Formula  Space group  Method  Remark  Result
In2LiSbTe2  I-4m2, tetragonal  GGA-PBEsol  -  computed smallest direct gap 0.375 eV
ZnScZr2  P4mm  GGA-PBEsol  -  density of states within about 0.2 eV of the Fermi level 1.109 states/eV per atom; mean Fermi velocity 2.021 10⁵ m/s; shear modulus (Hill average) 33.86 GPa; Young's modulus (Hill average) 89.95 GPa; elastic constant C11 124.0 GPa; elastic constant C12 54.11 GPa
AgRhCa2N  P4/mmm, tetragonal  GGA-PBEsol  without LO-TO splitting  top optical phonon 801 cm-1
InAuO2  R-3m, rhombohedral  WC  -  density of states within about 0.2 eV of the Fermi level 0.173 states/eV per atom; mean Fermi velocity 1.885 10⁵ m/s